Computed values

We ran PBEsol on MgCdZn₃Te₅ (space group #160) and found that its me* is 0.08 m0.

When CaSrSn₂O₆ (space group #123) (at 3 GPa) is calculated with PBE, the me* is 0.20 m0.

When BiAlO₃ (space group #160) (at 5 GPa) is calculated with PBEsol, the me* is 0.28 m0.

When Li2PbMgAsPO8 (space group P3) is calculated with PBEsol, the me* is 0.71 m0.